Simulation summary

HSE12 run on Ca2HFCl2 [P-4m2, No. 115] finished: calculated lowest direct band-gap energy E_dir = 6.167 eV, hole eff. mass (directional harmonic avg.) = 1.287 m₀, Voigt–Reuss–Hill shear modulus = 24.71 GPa, aggregate Young's modulus Y (VRH) = 62.67 GPa, stiffness matrix element C11 = 100.5 GPa, stiffness matrix element C12 = 27.29 GPa